{"formula": "Al4NPAs2", "sg": "P-42m", "xc": "DFT (r2SCAN)", "theoretical band gap [eV]": 0.3}